Calculated properties

SiCl* → Cl* + Si* on Ir(111) / harmonic transition-state theory on optB88-vdW//rev-vdW-DF2 (remark: the same calculation in rev-vdW-DF2 missed its lab check on barriers) / log10(k<sub>f</sub>/s⁻¹) at 200 °C 3.1 / log10(k<sub>f</sub>/s⁻¹) at 300 °C 4.8 / log10(k<sub>f</sub>/s⁻¹) at 400 °C 6.0 / log10 of the reverse rate constant in s⁻¹ at 300 °C, per site at unit coverages 10.1
breakdown of COH already adsorbed on ruthenium (0001) into OH* and adsorbed C / harmonic transition-state theory on optB88-vdW//rev-vdW-DF2 (remark: the same calculation in rev-vdW-DF2 missed its lab check on barriers) / log10(k<sub>f</sub>/s⁻¹) at 200 °C 0.6 / log10(k<sub>f</sub>/s⁻¹) at 300 °C 2.7 / log10(k<sub>f</sub>/s⁻¹) at 400 °C 4.1 / log10 of the reverse rate constant in s⁻¹ at 300 °C, per site at unit coverages 0.7
the reaction MoCp(CO)2(NO)* + O* → Mo(cyclo[CCHCHCHCH])(CO)2(NO)* + OH* on Mo(110) / harmonic transition-state theory on rev-vdW-DF2 (remark: this method missed its lab check on barriers; a much lower path may exist; further bonds break past the saddle) / log10(k<sub>f</sub>/s⁻¹) at 200 °C, per site at unit coverages -12.9 / log10(k<sub>f</sub>/s⁻¹) at 300 °C, per site at unit coverages -8.3 / log10(k<sub>f</sub>/s⁻¹) at 400 °C, per site at unit coverages -5.0
CH<sub>2</sub>CH* + O* → CH<sub>2</sub>C* + OH* on Rh(211) / harmonic transition-state theory on optB88-vdW//rev-vdW-DF2 (remark: the same calculation in rev-vdW-DF2 missed its lab check on barriers) / log10(k<sub>f</sub>/s⁻¹) at 200 °C, per site at unit coverages 4.1 / log10(k<sub>f</sub>/s⁻¹) at 300 °C, per site at unit coverages 5.6 / log10(k<sub>f</sub>/s⁻¹) at 400 °C, per site at unit coverages 6.7 / log10 of the reverse rate constant in s⁻¹ at 300 °C, per site at unit coverages 1.6